DFT results

## NaSnF2Br (space group P21/m)
r2SCAN results
volume: 20.7 Å³ per atom

## MnRu3Ir2 (space group P2/m)
r2SCAN results
density of states within about 0.4 eV of the Fermi level: 0.875 states/eV per atom
spin polarisation near the Fermi level: 10.74 %
largest spin moment on one atom: 3.154 μB

## Y4Ag2ZnAl(10-10) surface (space group R-3m), 4.4 Å thick film
r2SCAN results
surface energy: 1.21 J/m²

## Ti2V2GeSi (space group P4mm)
r2SCAN results
lattice constant a: 3.548 Å
lattice constant c: 6.986 Å

## ZrGeO4(010) surface (space group P21/c), 7.0 Å thick film
r2SCAN results
electron affinity: 4.38 eV

## InSnO3 (space group P-31m)
HSE06 results
energy of formation: -1.47 eV per atom

## MoPt5Cu4(110) surface (space group P4/mmm), 7.8 Å thick film
vdW-DF-cx results
remark: doubtful: it includes the strain energy of another functional's geometry
surface energy: 2.57 J/m²

## β-W, substitutional tin impurity (14-fold site), on 1 of 32 sublattice sites
optB86b-vdW results
density of states within about 0.4 eV of the Fermi level: 0.485 states/eV per atom